optB88-vdW//rev-vdW-DF2 gives the reaction Ru(dmpd)2* + O* → Ru(dmpd)* + CH3C(CH2)CHC(CH3)CH2O* on Ru(0001) (dmpd: 2,4-dimethylpentadienyl) (remark: the same calculation in rev-vdW-DF2 missed its lab check; the path may rise further; only an estimate, as no saddle converged) a reaction barrier referenced to the separately adsorbed reactants of 0.26 eV.

r2SCAN+rVV10//rev-vdW-DF2 gives the reaction MoF6* + H* → MoF5* + HF* on Mo/Si-terminated tetragonal MoSi2(110) (remark: the same calculation in rev-vdW-DF2 missed its lab check; the saddle is only one stage's, and another may be higher; a lower path, on which other bonds change too, may exist; DFT didn't follow the whole path; the saddle is mainly another motion than the bond's breaking) a reaction barrier referenced to the separately adsorbed reactants of 1.40 eV.

RPBE//rev-vdW-DF2 gives the reaction Pt(Cp)* + O* → Pt* + cyclo[CH(O)CHCHCHCH]* on Pt(111) (remark: the saddle is only one stage's, and another may be higher; a much lower path may exist; DFT didn't follow the whole path) a reaction barrier referenced to the separately adsorbed reactants of 1.87 eV.

optB88-vdW//rev-vdW-DF2 gives the reaction NH3* + Cl* → NH2* + HCl* on Si/Ti-terminated C54-TiSi2(131) (axes a < b < c) (remark: the same calculation in rev-vdW-DF2 missed its lab check; freeing the products takes more than this barrier; a reactant or product has no intact minimum) a reaction barrier referenced to the separately adsorbed reactants of 2.22 eV.

RPBE//rev-vdW-DF2 gives the reaction Ir(CH2CHCHCH2)(Cp)* + O* → Ir(cyclo[CCHCHCHCH])(CH2CHCHCH2)* + OH* on Ir(111) precovered with 7.4 O per nm² (1.61 nm² cell) a reaction barrier referenced to the separately adsorbed reactants of 0.68 eV.

RPBE//rev-vdW-DF2 predicts that the surface reaction AlCl2(ads) + NiCl2(ads) → AlCl3(ads) + NiCl(ads) on Al-terminated NiAl(100) (remark: the saddle has no imaginary mode on a rigid slab; the saddle is only one stage's, and another may be higher; DFT didn't follow the whole path) has a reaction barrier referenced to the separately adsorbed reactants of 0.42 eV.

rev-vdW-DF2 gives the ALD surface step SiH4* + F* → SiH3* + HF* on Mo(321) with 10.8 nm⁻² of preadsorbed F (in-plane cell area 1.11 nm²) (remark: this method missed its lab check on clean surfaces' barriers; the layer rearranges into a higher form than its reference, and a lower one may exist; an adsorbed state may be short-lived; it may split as it lands) a reaction barrier referenced to the separately adsorbed reactants of 1.50 eV.

optB88-vdW//rev-vdW-DF2 gives the reaction CH3C(O)2CHC(CH3)O* + O* → CH3C(O)2CHC(CH2)O* + OH* on the Rh(100) surface (remark: the same calculation in rev-vdW-DF2 missed its lab check; a lower path, on which other bonds change too, may exist) a reaction barrier referenced to the separately adsorbed reactants of 0.92 eV.

RPBE//rev-vdW-DF2 predicts that the reaction W(C6H6)2* + O* → W(C6H6)* + cyclo[CH(O)CHCHCHCHCH]* on W(110) (remark: only an estimate, as no saddle converged) has a reaction barrier referenced to the separately adsorbed reactants of 2.07 eV.

RPBE//rev-vdW-DF2 predicts that the reaction Si3H8* + F* → SiH3SiH2SiH2* + HF* on Si-terminated PtSi(011) (axes b < a < c) precovered with 5.1 F per nm² (in-plane cell area 1.58 nm²) (remark: it may split as it lands; the surface itself rearranges) has a reaction barrier referenced to the separately adsorbed reactants of 2.12 eV.

r2SCAN+rVV10//rev-vdW-DF2 predicts that Si3H8* + F* → SiH3SiH2SiH2* + HF* on the Si-terminated HfSi(210) surface (b < c < a) (remark: the same calculation in rev-vdW-DF2 missed its lab check; an adsorbate has partly split; the barrier may be too low, as DFT didn't follow the whole path) has a reaction barrier referenced to the separately adsorbed reactants of 1.96 eV.

rev-vdW-DF2 gives SiCH3(ads) + H(ads) → CH4(ads) + Si(ads) on Si-terminated Mo5Si3(110) (remark: this method missed its lab check; a lower path, on which other bonds change too, may exist) a reaction barrier referenced to the separately adsorbed reactants of 2.63 eV.